Q: What does DFT (r2SCAN) give for rhombohedral iron aluminum germanide Fe3AlGe (space group R-3m) (remark: doubtful)?
A: The ΔHf is -0.06 eV atom⁻¹.

Q: What does r2SCAN+rVV10 give for trigonal Co-Ag compound CoAg (space group P-3m1) (remark: doubtful: it includes the strain energy of another functional's geometry)?
A: The ΔHf is 0.27 eV atom⁻¹.